Calculated properties

CoSnBr$_{6}$ [#15] / r2SCAN+U+rVV10 / Co 3d orbital occupancy per atom 7.3 / mean energy of the filled cobalt 3d states measured from the valence band edge -3.24 eV / Sn 5s orbital occupancy per atom 1.2 / mean energy of the filled tin 5s states measured from the valence band edge -7.54 eV / Sn 5p orbital occupancy per atom 1.9 / Br 4p orbital occupancy per atom 5.4
V$_{4}$Ru$_{3}$Pt$_{2}$ [#12] / r²SCAN / V 3d orbital occupancy per atom 3.8 / V 3d-band center vs. E$_{F}$ (occupied states) -2.07 eV / Ru 4d orbital occupancy per atom 7.3 / Ru 4d-band center vs. E$_{F}$ (occupied states) -2.75 eV / Pt 5d orbital occupancy per atom 8.8 / Pt 5d-band center vs. E$_{F}$ (occupied states) -4.36 eV